First-principles data

Formula & System & Method & Remark & Total electron-impact ionization cross section at 200 eV [Å²] & Total electron-impact ionization cross section at 500 eV [Å²] & Total electron-impact ionization cross section at 1000 eV [Å²] \\
\hline
gaseous ClF2 & name: chlorine difluoride & binary-encounter-Bethe (BEB) theory on G0W0 levels//ωB97X-D3(BJ) & not checked against measurements & 4.95 & 3.18 & 2.00 \\
gaseous SnF2Cl2 & name: dichlorodifluorotin & binary-encounter-Bethe (BEB) theory on G0W0 levels//ωB97X-D3(BJ) & not checked against measurements & 9.21 & 5.58 & 3.43 \\